Computed values

gamma-CuI (space group F-43m) (at 1 GPa) was studied in LDA, where its shear modulus (Hill average) equals 18.02 GPa, its Young's modulus (Hill average) equals 49.22 GPa, its elastic constant C11 equals 74.78 GPa, its elastic constant C12 equals 54.16 GPa and its elastic constant C44 equals 26.19 GPa. When CuI (sphalerite, F-43m) at ambient pressure is measured, the C11 is 45.1 GPa, the C12 is 30.7 GPa and the C44 is 18.2 GPa.
LiFeHf₂O₆ (space group No. 146) was studied in MACE-MPA-0 (machine-learned potential), where its shear modulus (Hill average) equals 54.74 GPa, its Young's modulus (Hill average) equals 143.3 GPa, its elastic constant C11 equals 231.4 GPa, its elastic constant C12 equals 100.9 GPa, its elastic constant C13 equals 68.44 GPa and its elastic constant C33 equals 196.2 GPa.
ZnHfN₂ (space group No. 122) was studied in PET-MAD-S 1.6 (machine-learned potential), where its shear modulus (Hill average) equals 54.15 GPa, its Young's modulus (Hill average) equals 144.8 GPa, its elastic constant C11 equals 179.1 GPa, its elastic constant C12 equals 128.2 GPa, its elastic constant C13 equals 127.8 GPa and its elastic constant C33 equals 215.9 GPa.
Within PET-OMAD-S (machine-learned potential), ordered Cd₀.₇₅Hg₀.₂₅S₀.₅Te₀.₅ (space group No. 160) is found to have a shear modulus (Hill average) of 13.48 GPa, a Young's modulus (Hill average) of 36.93 GPa, an elastic constant C11 of 71.46 GPa, an elastic constant C12 of 36.76 GPa, an elastic constant C13 of 32.46 GPa and an elastic constant C33 of 79.62 GPa.
Within SevenNet-0 (machine-learned potential), MgY₂ScP (space group No. 123) is found to have a shear modulus (Hill average) of 22.56 GPa, a Young's modulus (Hill average) of 59.64 GPa, an elastic constant C11 of 137.1 GPa, an elastic constant C12 of 23.29 GPa, an elastic constant C13 of 16.21 GPa and an elastic constant C33 of 118.2 GPa.
Ba₂AlNbO₆ (space group No. 123) was studied in PBEsol, where its shear modulus (Hill average) equals 110.8 GPa, its Young's modulus (Hill average) equals 272.8 GPa, its Poisson's ratio (Hill average) equals 0.231, its longitudinal speed of sound in a polycrystal equals 7.020 km/s and its transverse speed of sound in a polycrystal equals 4.151 km/s.
Within SevenNet-0+D3(BJ) (machine-learned potential), Ga2TaNbO8 (space group Cm) is found to have a shear modulus (Hill average) of 57.28 GPa, a Young's modulus (Hill average) of 154.5 GPa, a highest zone-centre vibration of the computed cell of 902.9 cm⁻¹, an energy of mixing from GaNbO4 and GaTaO4 in the C2/m structure of 0.156 meV/atom, a Poisson's ratio (Hill average) of 0.349 and a longitudinal speed of sound in a polycrystal of 6.477 km/s.
Within PET-OMat-S (machine-learned potential), BaZn₄GeSi₂ (space group No. 123) is found to have a shear modulus (Hill average) of 38.95 GPa, a Young's modulus (Hill average) of 95.95 GPa, an elastic constant C11 of 101.9 GPa, an elastic constant C12 of 41.38 GPa, an elastic constant C13 of 34.89 GPa and an elastic constant C33 of 110.8 GPa.
ZrTiPbO₂ (space group No. 63) was studied in PBEsol (remark: doubtful), where its shear modulus (Hill average) equals 44.82 GPa, its Young's modulus (Hill average) equals 114.4 GPa, its highest zone-centre vibration of the computed cell equals 569.8 cm⁻¹, its energy of mixing from Zr2PbO2 and Ti2PbO2 in the I4/mmm structure equals 14.41 meV/atom, its Poisson's ratio (Hill average) equals 0.276 and its longitudinal speed of sound in a polycrystal equals 4.182 km/s.
Within vdW-DF2, ordered FrCl₀.₂₅Br₀.₇₅ (space group No. 221) is found to have a shear modulus (Hill average) of 5.25 GPa, a Young's modulus (Hill average) of 13.83 GPa, an elastic constant C11 of 31.26 GPa, an elastic constant C12 of 3.19 GPa and an elastic constant C44 of 2.33 GPa.
Ag2Al2STe2Se (space group C2) was studied in PET-OMAD-S (machine-learned potential), where its shear modulus (Hill average) equals 16.82 GPa, its Young's modulus (Hill average) equals 44.44 GPa, its highest zone-centre vibration of the computed cell equals 390.8 cm⁻¹, its energy of mixing from Ag2Al2STe3 and Ag2Al2SSe3 in the C2 structure equals 10.45 meV/atom, its Poisson's ratio (Hill average) equals 0.321 and its longitudinal speed of sound in a polycrystal equals 3.523 km/s.
Within PET-OMAD-S (machine-learned potential), InGa4Sb3As2 (space group R3m) is found to have a shear modulus (Hill average) of 25.00 GPa, a Young's modulus (Hill average) of 64.39 GPa, an elastic constant C11 of 85.52 GPa, an elastic constant C12 of 32.40 GPa, an elastic constant C13 of 29.78 GPa and an elastic constant C33 of 100.7 GPa.
LaMoN₃ (space group No. 26) was studied in SevenNet-l3i5 (machine-learned potential), where its shear modulus (Hill average) equals 34.99 GPa, its Young's modulus (Hill average) equals 92.43 GPa, its highest zone-centre vibration of the computed cell equals 822.6 cm⁻¹, its Poisson's ratio (Hill average) equals 0.321, its longitudinal speed of sound in a polycrystal equals 4.582 km/s and its transverse speed of sound in a polycrystal equals 2.354 km/s.
ScHfSnN (space group No. 187) was studied in SevenNet-0 (machine-learned potential), where its shear modulus (Hill average) equals 43.80 GPa, its Young's modulus (Hill average) equals 119.1 GPa, its elastic constant C11 equals 216.7 GPa, its elastic constant C12 equals 114.6 GPa, its elastic constant C13 equals 115.3 GPa and its elastic constant C33 equals 162.8 GPa.
Nb6GaBi (space group Pm-3) was studied in MACE-MPA-0 (machine-learned potential), where its shear modulus (Hill average) equals 87.50 GPa, its Young's modulus (Hill average) equals 220.1 GPa, its elastic constant C11 equals 280.7 GPa, its elastic constant C12 equals 86.71 GPa, its elastic constant C44 equals 81.67 GPa and its Poisson's ratio (Hill average) equals 0.258.
CsBe₄P₃ (space group No. 123) was studied in PET-OMat-S (machine-learned potential), where its shear modulus (Hill average) equals 38.18 GPa, its Young's modulus (Hill average) equals 91.83 GPa, its elastic constant C11 equals 141.7 GPa, its elastic constant C12 equals 9.43 GPa, its elastic constant C13 equals 23.27 GPa and its elastic constant C33 equals 78.99 GPa.
ordered NaCl₀.₅I₀.₅ (space group No. 122) was studied in PET-OMat-S (machine-learned potential), where its shear modulus (Hill average) equals 2.53 GPa, its Young's modulus (Hill average) equals 7.13 GPa, its elastic constant C11 equals 14.37 GPa, its elastic constant C12 equals 12.22 GPa, its elastic constant C13 equals 11.94 GPa and its elastic constant C33 equals 14.83 GPa.
ordered Mg₀.₂₅Cd₀.₇₅S₀.₅Te₀.₅ (space group No. 38) was studied in PET-MAD-S 1.6 (machine-learned potential), where its shear modulus (Hill average) equals 15.29 GPa, its Young's modulus (Hill average) equals 41.34 GPa, its highest zone-centre vibration of the computed cell equals 308.0 cm⁻¹, its Poisson's ratio (Hill average) equals 0.352, its longitudinal speed of sound in a polycrystal equals 3.732 km/s and its transverse speed of sound in a polycrystal equals 1.785 km/s.
B2NP (space group P-4m2) was studied in PET-OMat-S (machine-learned potential), where its shear modulus (Hill average) equals 195.3 GPa, its Young's modulus (Hill average) equals 454.6 GPa, its elastic constant C11 equals 475.3 GPa, its elastic constant C12 equals 63.51 GPa, its elastic constant C13 equals 117.1 GPa and its elastic constant C33 equals 484.2 GPa.
ordered LiSr₀.₅Ca₀.₅Bi (space group No. 164) was studied in PET-MAD-S 1.6 (machine-learned potential), where its shear modulus (Hill average) equals 24.66 GPa, its Young's modulus (Hill average) equals 57.73 GPa, its elastic constant C11 equals 72.47 GPa, its elastic constant C12 equals 13.56 GPa, its elastic constant C13 equals 14.73 GPa and its elastic constant C33 equals 40.54 GPa.
Within PBEsol, Ga₆P₄AsSb (space group No. 156) is found to have a shear modulus (Hill average) of 41.59 GPa, a Young's modulus (Hill average) of 104.8 GPa, an elastic constant C11 of 129.8 GPa, an elastic constant C12 of 49.62 GPa, an elastic constant C13 of 34.09 GPa and an elastic constant C33 of 160.8 GPa.
Within MACE-MPA-0 (machine-learned potential), Zr₃SiSe (space group No. 63) is found to have a shear modulus (Hill average) of 51.96 GPa, a Young's modulus (Hill average) of 135.0 GPa, a Poisson's ratio (Hill average) of 0.299, a longitudinal speed of sound in a polycrystal of 5.418 km/s, a transverse speed of sound in a polycrystal of 2.902 km/s and an elastic Debye temperature of 352.6 K.
Within PET-MAD-S 1.6 (machine-learned potential), HgCd₂S₂Te (space group No. 156) is found to have a shear modulus (Hill average) of 14.63 GPa, a Young's modulus (Hill average) of 39.94 GPa, an elastic constant C11 of 70.40 GPa, an elastic constant C12 of 41.42 GPa, an elastic constant C13 of 35.44 GPa and an elastic constant C33 of 79.79 GPa.
Within PBEsol, ferroelectric LiNbO₃ is found to have a shear modulus (Hill average) of 67.20 GPa, a Young's modulus (Hill average) of 169.0 GPa, an elastic constant C11 of 202.4 GPa, an elastic constant C12 of 61.28 GPa, an elastic constant C13 of 71.54 GPa and an elastic constant C33 of 237.2 GPa. When LiNbO3 (R3c) is measured, the shear modulus is 68 GPa, the Young's modulus is 170 GPa, the C11 is 203 GPa (single crystal), the C12 is 53 GPa (trigonal, single crystal, 298 K), the C13 is 75 GPa (trigonal, single crystal, 293 K, ultrasonic) and the C33 is 245 GPa (single crystal, constant field).
FeInF₆ (space group No. 148) was studied in MACE-MPA-0 (machine-learned potential) (remark: not the ground state), where its shear modulus (Hill average) equals 30.31 GPa, its Young's modulus (Hill average) equals 62.49 GPa, its elastic constant C11 equals 54.57 GPa, its elastic constant C12 equals -17.39 GPa, its elastic constant C13 equals 17.92 GPa and its elastic constant C33 equals 86.16 GPa.
Within MACE-MPA-0 (machine-learned potential), FePdAl2 (space group P4/mmm) is found to have a shear modulus (Hill average) of 90.32 GPa, a Young's modulus (Hill average) of 231.4 GPa, an elastic constant C11 of 266.2 GPa, an elastic constant C12 of 135.3 GPa, an elastic constant C13 of 129.3 GPa and an elastic constant C33 of 263.9 GPa.
Within PET-OMat-S+D3(BJ) (machine-learned potential), LaScIn₂N₄ (space group No. 12) is found to have a shear modulus (Hill average) of 63.62 GPa, a Young's modulus (Hill average) of 165.0 GPa, a Poisson's ratio (Hill average) of 0.297, a longitudinal speed of sound in a polycrystal of 5.569 km/s, a transverse speed of sound in a polycrystal of 2.993 km/s and an elastic Debye temperature of 415.6 K.
Within PET-MAD-S 1.6 (machine-learned potential), MgHg₂TeSSe (space group No. 4) is found to have a shear modulus (Hill average) of 14.65 GPa, a Young's modulus (Hill average) of 39.71 GPa, a Poisson's ratio (Hill average) of 0.355, a longitudinal speed of sound in a polycrystal of 3.220 km/s, a transverse speed of sound in a polycrystal of 1.526 km/s and an elastic Debye temperature of 165.9 K.
Within PET-MAD-S 1.6 (machine-learned potential), La3Ti3Al2C2 (space group Fmmm) is found to have a shear modulus (Hill average) of 41.91 GPa, a Young's modulus (Hill average) of 106.6 GPa, a highest zone-centre vibration of the computed cell of 513.9 cm⁻¹, a Poisson's ratio (Hill average) of 0.272, a longitudinal speed of sound in a polycrystal of 5.165 km/s and a transverse speed of sound in a polycrystal of 2.891 km/s.
Al4As3Bi (space group P-43m) was studied in PET-OMAD-S (machine-learned potential), where its shear modulus (Hill average) equals 29.95 GPa, its Young's modulus (Hill average) equals 76.79 GPa, its elastic constant C11 equals 85.46 GPa, its elastic constant C12 equals 45.22 GPa, its elastic constant C44 equals 39.11 GPa and its Poisson's ratio (Hill average) equals 0.282.
ordered BaHf₀.₇₅Ti₀.₂₅O₃ (space group No. 38) was studied in PBEsol, where its shear modulus (Hill average) equals 99.34 GPa, its Young's modulus (Hill average) equals 246.1 GPa, its Poisson's ratio (Hill average) equals 0.238, its longitudinal speed of sound in a polycrystal equals 6.075 km/s and its transverse speed of sound in a polycrystal equals 3.560 km/s.
Within SevenNet-l3i5 (machine-learned potential), La2Se2HF (space group P-6m2) is found to have a shear modulus (Hill average) of 38.99 GPa, a Young's modulus (Hill average) of 99.47 GPa, an elastic constant C11 of 142.2 GPa, an elastic constant C12 of 67.96 GPa, an elastic constant C13 of 36.02 GPa and an elastic constant C33 of 113.3 GPa.